First-principles data

ferroelectric orthorhombic (Pca2_1) ZrO2 with 4.69% uncompensated oxygen vacancies (per O site), mechanically free, Zr32O61 cell, monodomain, long axis as 1, polarization as 3, sign of P taken from the fluorite reference / DFT-HSE06 (remark: not checked against measurements) / C44 88 GPa / C55 84 GPa / C66 123 GPa
polar orthorhombic ZrO2 (space group 29) with cation-site Lu at 12.5% and compensating O vacancies on 3.12% of the O sublattice, no applied stress, random alloy modelled by one Zr28Lu4O62 SQS, single-domain, axis convention: 1 the longest axis, 3 parallel to P on the fluorite-referenced branch / r2SCAN+rVV10 (remark: not checked against measurements) / C44 48 GPa / C55 58 GPa / C66 95 GPa
polar orthorhombic Hf0.5Zr0.5O2 (space group Pca2₁), (111) thin film under 0% epitaxial strain, equal biaxial, one Hf16Zr16O64 SQS supercell, single-domain, Cartesian 1 along the longest lattice vector of the polar cell, 3 along +P with fluorite as the zero of polarization / r2SCAN+rVV10 (remark: not checked against measurements) / C44 93 GPa / C55 95 GPa / C66 135 GPa
polar orthorhombic Hf0.75Zr0.25O2 (space group 29) with cation-site Al at 12.5% and compensating O vacancies on 3.12% of the O sublattice, no applied stress, random alloy modelled by one Hf21Zr7Al4O62 SQS, single-domain, axis convention: 1 the longest axis, 3 parallel to P on the fluorite-referenced branch / DFT-HSE06 (remark: not checked against measurements) / C44 82 GPa / C55 24 GPa / C66 78 GPa
polar orthorhombic Hf0.5Zr0.5O2 (space group 29) with cation-site Ca at 3.12% and compensating O vacancies on 1.56% of the O sublattice, (001) thin film under -2% epitaxial strain, equal biaxial, one Zr16Hf15CaO63 SQS supercell, single-domain, Cartesian 1 along the longest lattice vector of the polar cell, 3 along +P with fluorite as the zero of polarization / r2SCAN+rVV10 (remark: not checked against measurements) / C44 91 GPa / C55 95 GPa / C66 137 GPa
polar orthorhombic (Pca21) ZrO2 with La on 3.12% of the cation sites, Y on 3.12% of the cation sites and compensating vacancies on 1.56% of the O sites, stress-free, one quasi-random Zr30LaYO63 cell, single domain, axis 1 the long one and 3 along the polarization as counted from fluorite / DFT-PBEsol (remark: not checked against measurements) / C44 77 GPa / C55 76 GPa / C66 106 GPa
polar orthorhombic Hf0.5Zr0.5O2 (space group 29) with cation-site Sr at 3.12% and compensating O vacancies on 1.56% of the O sublattice, (001) thin film under -1% epitaxial strain, equal biaxial, one Zr16Hf15SrO63 SQS supercell, single-domain, Cartesian 1 along the longest lattice vector of the polar cell, 3 along +P with fluorite as the zero of polarization / r2SCAN+rVV10 (remark: not checked against measurements) / C44 91 GPa / C55 92 GPa / C66 128 GPa
HfO2:Si (Pca2₁, Si on 6.25% of cation sites), (001) thin film under -3% epitaxial strain, equal biaxial, one Hf30Si2O64 SQS supercell, single-domain, Cartesian 1 along the longest lattice vector of the polar cell, 3 along +P with fluorite as the zero of polarization / DFT-r2SCAN (remark: not checked against measurements) / C44 97 GPa / C55 103 GPa / C66 144 GPa